Simulation summary

| formula | symmetry | functional | valence-band separation E_v1 − E_v2 within the VBM spin channel [eV] |
|---|---|---|---|
| Sn2InMnS5 | #4 | r²SCAN+rVV10 | 0.32 |
| (O2)FeF6 | P-1 | r²SCAN+rVV10 | 0.18 |
| MnOF2 | #14 | r²SCAN+U | 0.00 |
| CrTl2Cl3F | #65 | r²SCAN+U+rVV10 | 0.80 |
| CoF3 | #152 | r²SCAN+U | 0.00 |
| OsTlRbCl6 | #5 | r²SCAN+rVV10 | 0.37 |
| NaFe2Br8 | P-1 | r²SCAN+U+rVV10 | 0.02 |